Calculated properties

zinc-blende mercuric telluride by DFT-PBEsol -> lattice constant a 6.510 Å, calculated density 7.900 g cm⁻³, mean nearest-neighbour (NN) spacing 2.819 Å, mean Te–neighbor distance (4 nearest neighbors) 2.819 Å [experimental value: a = 6.44 Å (sphalerite), density 8.079 g/cm³ (single crystal, 290 K)]
AuInSn2 in P4/mmm by DFT-r2SCAN -> lattice constant a 3.409 Å, lattice constant c 8.394 Å, calculated density 9.346 g cm⁻³, mean nearest-neighbour (NN) spacing 3.100 Å
In3AlN3P in Cm by DFT-r2SCAN -> lattice constant a 7.288 Å, lattice parameter b 7.156 Å, lattice constant c 6.061 Å, calculated density 5.693 g cm⁻³, mean nearest-neighbour (NN) spacing 2.062 Å, conventional unit cell angle β 124.9 deg
ZnAlAsSe in R3m, under biaxial strain of -1.5% in the (0001) plane by DFT-r2SCAN -> lattice constant a 3.949 Å, lattice constant c 19.78 Å, calculated density 4.591 g cm⁻³, mean nearest-neighbour (NN) spacing 2.422 Å, shortest center-to-vertex distance in the Zn coordination polyhedron 2.417 Å, longest Zn bond length in the first coordination shell 2.465 Å